{"compound": "CdO2Zn", "space_group": "Pmn21, No. 31", "system": "temperature: 300 K", "method": "r²SCAN", "third-order force as a percentage of the second-order force for classical thermal displacements": 23, "percent of heat-carrying phonon scattering due to four-phonon processes": 13, "percent of lattice heat conduction due to interband phonon tunneling": 1}
{"compound": "Ba3HfO9Sn2", "space_group": "P-3m1, No. 164", "system": "temperature: 300 K", "method": "r²SCAN", "third-order force as a percentage of the second-order force for classical thermal displacements": 14, "percent of heat-carrying phonon scattering due to four-phonon processes": 10, "percent of lattice heat conduction due to interband phonon tunneling": 8}
{"compound": "chromium(II,III) fluoride", "space_group": "C2/c, No. 15", "system": "temperature: 300 K", "method": "r2SCAN+U", "third-order force as a percentage of the second-order force for classical thermal displacements": 19, "percent of heat-carrying phonon scattering due to four-phonon processes": 19, "percent of lattice heat conduction due to interband phonon tunneling": 15}
{"compound": "IrO4Ta", "space_group": "I41md, No. 109", "system": "temperature: 600 K", "method": "r²SCAN", "third-order force as a percentage of the second-order force for classical thermal displacements": 19, "percent of heat-carrying phonon scattering due to four-phonon processes": 9, "percent of lattice heat conduction due to interband phonon tunneling": 10}
{"compound": "Zn2PdO4", "space_group": "P4122", "system": "at 300 K", "method": "r²SCAN", "third-order force as a percentage of the second-order force for classical thermal displacements": 15, "percent of heat-carrying phonon scattering due to four-phonon processes": 6, "percent of lattice heat conduction due to interband phonon tunneling": 2}
{"compound": "AlO5TiY", "space_group": "Pbam, No. 55", "system": "temperature: 300 K", "method": "r²SCAN", "third-order force as a percentage of the second-order force for classical thermal displacements": 13, "percent of heat-carrying phonon scattering due to four-phonon processes": 4, "percent of lattice heat conduction due to interband phonon tunneling": 10}
{"compound": "alpha-molybdenum(VI) oxide", "space_group": "Pnma, No. 62", "system": "temperature: 300 K", "method": "r2SCAN+rVV10", "third-order force as a percentage of the second-order force for classical thermal displacements": 14, "percent of heat-carrying phonon scattering due to four-phonon processes": 11, "percent of lattice heat conduction due to interband phonon tunneling": 4}
{"compound": "ytterbium ruthenate pyrochlore", "system": "temperature: 600 K", "method": "r²SCAN", "third-order force as a percentage of the second-order force for classical thermal displacements": 21, "percent of heat-carrying phonon scattering due to four-phonon processes": 11, "percent of lattice heat conduction due to interband phonon tunneling": 22}